We ran PBE0-D3(BJ) on r2SCAN+rVV10 geometries on one He atom in amorphous SiBCN with 8 at.% H (Si<sub>28</sub>B<sub>24</sub>N<sub>54</sub>C<sub>8</sub>H<sub>10</sub> model) (remark: not checked against measurements; the glass is a bond-switching model) and found that its solution energy at the most stable site (relative to the free gas, negative if bound, median of 5 cells) is -0.05 eV.
When one H2 molecule in a-SiO<sub>2</sub> is calculated with PBE0-D3(BJ) on r2SCAN+rVV10 geometries (remark: not checked against measurements; a learned potential made the glass), the solution energy at the most stable site (relative to the free gas, negative if bound, median of 5 cells) is -0.15 eV.
When one Cl2 molecule in amorphous SiOCN with 11 at.% H (Si<sub>40</sub>O<sub>40</sub>N<sub>18</sub>C<sub>10</sub>H<sub>14</sub> model) is calculated with r2SCAN+rVV10 (remark: not checked against measurements; the glass is a bond-switching model; for the intact gas, which may also react with the glass), the solution energy at the most stable site (relative to the free gas, negative if bound, median of 5 cells) is -0.66 eV and the zero-point-corrected solution energy at the lowest-energy site (gas-phase reference, negative when bound, median over 5 cells) is -0.64 eV.
We ran rev-vdW-DF2 on r2SCAN+rVV10 geometries on one CO molecule in hydrogenated amorphous silicon nitride (a-SiN:H, 20 at.% H, Si<sub>44</sub>N<sub>62</sub>H<sub>26</sub> supercell) (remark: not checked against measurements; the glass is a bond-switching model; for the intact gas, which may also react with the glass) and found that its solution energy at the most stable site (relative to the free gas, negative if bound, median of 5 cells) is 0.04 eV.
We ran rev-vdW-DF2 on r2SCAN+rVV10 geometries on one H2O molecule in amorphous Y2O3 (remark: not checked against measurements; a learned potential made the glass; for the intact gas, which may also react with the glass) and found that its solution energy at the most stable site (relative to the free gas, negative if bound, median of 5 cells) is -0.91 eV.
When one Ar atom in amorphous Al2O3 is calculated with r2SCAN on r2SCAN+rVV10 geometries (remark: not checked against measurements; a learned potential made the glass; in some cells counted from a lower form of the glass), the solution energy at the most stable site (relative to the free gas, negative if bound, median of 5 cells) is 1.41 eV.
We ran r2SCAN on r2SCAN+rVV10 geometries on one Ar atom in hydrogenated amorphous silicon carbonitride (SiCN:H) with 39% H (modelled as Si36N22C28H54) (remark: not checked against measurements; the glass is a bond-switching model) and found that its solution energy at the most stable site (relative to the free gas, negative if bound, median of 5 cells) is -0.04 eV.
When one triplet O2 molecule in organosilica glass (SiCOH) with equimolar CH3 and Si (model composition Si<sub>22</sub>C<sub>22</sub>O<sub>33</sub>H<sub>66</sub>) is calculated with rev-vdW-DF2 on r2SCAN+rVV10 geometries (remark: not checked against measurements; the glass is a bond-switching model; the search can miss sites where the gas takes an electron or reacts), the solution energy at the most stable site (relative to the free gas, negative if bound, median of 5 cells) is -0.19 eV.
When one H2O molecule in B- and P-doped silica glass with B:P:Si = 3:2:14 (simulated as Si<sub>28</sub>B<sub>6</sub>P<sub>4</sub>O<sub>75</sub>) is calculated with rev-vdW-DF2 on r2SCAN+rVV10 geometries (remark: not checked against measurements; the glass is a bond-switching model), the solution energy at the most stable site (relative to the free gas, negative if bound, median of 5 cells) is -0.56 eV.
When one HF molecule in porous OSG (SiCOH) with CH3/Si = 2/3 (Si<sub>27</sub>C<sub>18</sub>O<sub>45</sub>H<sub>54</sub> cell) is calculated with r2SCAN+rVV10 (remark: not checked against measurements; the glass is a bond-switching model), the solution energy at the most stable site (relative to the free gas, negative if bound, median of 5 cells) is -0.51 eV and the zero-point-corrected solution energy at the lowest-energy site (gas-phase reference, negative when bound, median over 5 cells) is -0.44 eV.
When one He atom in amorphous Al2SiO5 is calculated with PBE0-D3(BJ) on r2SCAN+rVV10 geometries (remark: not checked against measurements; a learned potential made the glass; in some cells counted from a lower form of the glass), the solution energy at the most stable site (relative to the free gas, negative if bound, median of 5 cells) is 0.02 eV.
We ran rev-vdW-DF2 on r2SCAN+rVV10 geometries on one HF molecule in amorphous sp²-bonded BN (remark: not checked against measurements; the glass is a bond-switching model; for the intact gas, which may also react with the glass) and found that its solution energy at the most stable site (relative to the free gas, negative if bound, median of 5 cells) is -0.60 eV.
We ran r2SCAN on r2SCAN+rVV10 geometries on one HF molecule in amorphous hydrogenated silicon carbonitride (a-SiCN:H) containing 21 at.% hydrogen (Si<sub>46</sub>N<sub>32</sub>C<sub>26</sub>H<sub>28</sub> model) (remark: not checked against measurements; the glass is a bond-switching model; for the intact gas, which may also react with the glass) and found that its solution energy at the most stable site (relative to the free gas, negative if bound, median of 5 cells) is -0.60 eV.
We ran r2SCAN+rVV10 on one N2 molecule in amorphous Si3N4 (remark: not checked against measurements; a learned potential made the glass; for the intact gas, which may also react with the glass) and found that its solution energy at the most stable site (relative to the free gas, negative if bound, median of 5 cells) is 1.17 eV and its zero-point-corrected solution energy at the lowest-energy site (gas-phase reference, negative when bound, median over 5 cells) is 1.24 eV.
We ran r2SCAN+rVV10 on one H2O molecule in amorphous SiO_x network with stoichiometry x = 1.75 (represented by Si<sub>40</sub>O<sub>70</sub>) (remark: not checked against measurements; the glass is a bond-switching model) and found that its solution energy at the most stable site (relative to the free gas, negative if bound, median of 5 cells) is -0.63 eV and its zero-point-corrected solution energy at the lowest-energy site (gas-phase reference, negative when bound, median over 5 cells) is -0.54 eV.
When one triplet O2 molecule in amorphous silicon oxycarbide with 9% C and no H (modelled as Si42C10O64) is calculated with r2SCAN on r2SCAN+rVV10 geometries (remark: not checked against measurements; the glass is a bond-switching model; the search can miss sites where the gas takes an electron or reacts), the solution energy at the most stable site (relative to the free gas, negative if bound, median of 5 cells) is -0.09 eV.